{"formula": "C18H12N2O", "sg": "Pc", "xc": "r2SCAN+rVV10", "electrons per atom (filled shells, C 2p)": 2.7, "band centre from the valence band top (filled shells, C 2p) [eV]": -4.90, "electrons per atom (filled shells, H 1s)": 0.7, "band centre from the valence band top (filled shells, H 1s) [eV]": -5.81, "electrons per atom (filled shells, O 2p)": 4.6, "band centre from the valence band top (filled shells, O 2p) [eV]": -3.18}